Computed values

formula	space group	system	theory	remark	ionization energy [eV]
InScSe3Zn (011)	No. 63	terminated by Zn over 2 Se, from the bulk band edges	r2SCAN+rVV10	-	4.9
orthorhombic BaCO3 (001)	No. 62	terminated by Ba over O, from the bulk band edges	r2SCAN	-	4.6
HgNaO4P (100)	No. 63	terminated by O over NaHgPO2, from the bulk band edges	r2SCAN	-	7.0
K4O12SrU3 (100)	No. 229	terminated by a half-occupied layer of K4O2 over O, from the bulk band edges	HSE06	-	5.0
beta-Li3O4Ta (110)	-	terminated by Li2O2 over Li, from the bulk band edges	r2SCAN	-	6.2
alpha-O7Si2Y2 (01-1)	-	terminated by 3 O over O, from the bulk band edges	r2SCAN	-	7.7
C6H6CdN10O2S (101)	No. 2	terminated by 2 O (out of C2H2O2N) over S (out of NS), N (out of NS), N, HN2, C2H2N (out of C2H2O2N) and CHN, from the bulk band edges	HSE06	-	7.3
Rb2S4W (101)	No. 62	terminated by Rb over 2 S and S, from the bulk band edges	HSE06	-	5.5
FeMnO6Si2 (110)	No. 15	terminated by O over Mn, from the bulk band edges	r2SCAN+U	-	6.2
ordered SiSe1.5S0.5 (100)	No. 8	terminated by Se over S, from the bulk band edges	r2SCAN+rVV10	-	6.1
fresnoite-type Ba2Ge2O8Ti (110)	No. 100	terminated by GeO over 2 O, from the bulk band edges	r2SCAN	-	6.9
ordered Ba0.75Sr0.25F2 (112)	No. 139	terminated by F over 3 F, from the bulk band edges	r2SCAN	-	7.9
LiNbO6W (100)	No. 113	terminated by 3 O over LiNbW, from the bulk band edges	r2SCAN	-	7.7
Ba2SmOsO6	Fm-3m	(100) surface, ending in O over 2 Ba, from the bulk band edges	HSE06	4f levels left out	3.6
Cd2OS (30-1)	No. 8	terminated by 2 Cd over CdO2S2, from the bulk band edges	HSE06	-	6.2
FO3ScSr2 (100)	No. 129	terminated by FO3ScSr2 over FO3ScSr2, from the bulk band edges	HSE06	-	5.0
MgMn2O4 (110)	No. 8	terminated by a half-occupied layer of Mn over Mn and 4 O, from the bulk band edges	r2SCAN+U	-	3.4
Ba3O7Zr2 (112)	No. 139	terminated by Ba (out of BaO) over O (out of BaO) and 2 O, from the bulk band edges	HSE06	-	4.9
F4V (31-1)	No. 14	terminated by F (out of V2F2) over 2 F, F, V2F (out of V2F2) and F, from the bulk band edges	HSE06	-	10.4
BaS3Sn (112)	No. 62	terminated by a half-occupied layer of S over a half-occupied layer of S and 2 S, from the bulk band edges	r2SCAN+rVV10	-	5.8
BaS2Zn (001)	No. 62	terminated by S over Ba, from the bulk band edges	r2SCAN+rVV10	-	5.5
AgBa2O6Te (101)	No. 87	terminated by Ag over O, from the bulk band edges	r2SCAN	-	4.2
Ag2AlBS4	I-4	(101) surface, ending in Ag over S, from the bulk band edges	HSE06	-	6.1
B2Mn3O6 (010)	No. 58	terminated by O over B, 2 O and 3 Mn, from the bulk band edges	r2SCAN+U	-	6.4
CeHf3O8	P-1	(010) surface, ending in O over O and O, from the bulk band edges	HSE06	-	8.1
NiRuF6	R-3	(01-12) surface, ending in half a plane of F over 2 F, NiRu, 2 F, 2 F and 2 F, from the bulk band edges	r2SCAN+U	-	7.5
GaLaO5Ti (11-2)	No. 15	terminated by O over O and O, from the bulk band edges	r2SCAN	-	6.5
Ho2O7Sn2 (110)	No. 227	terminated by a half-occupied layer of O over a half-occupied layer of HoSn, a half-occupied layer of O and HoSnO3, from the bulk band edges	r2SCAN	4f levels left out	6.5
Li2CoSnS4	Pc	(011) surface, ending in 0.5 Li (out of LiS) over S, from the bulk band edges	HSE06	-	6.6
GeO8Y4 (110)	No. 62	terminated by YO over O, from the bulk band edges	r2SCAN	-	4.5
La4O7Pd (20-1)	No. 12	terminated by O over La, from the bulk band edges	r2SCAN	-	4.4
As2LaO8Y (001)	No. 82	terminated by 2 O over LaAs, from the bulk band edges	HSE06	-	8.1